Simulation summary

According to ωB97X-D3(BJ), gaseous MnEt(CO)5⁻ (doublet, anion of: pentacarbonyl(ethyl)manganese) has a minimum Hirshfeld spin population on a single CO ligand of 0.00 and a highest integrated spin density on one carbonyl ligand (Hirshfeld partitioning) of 0.45.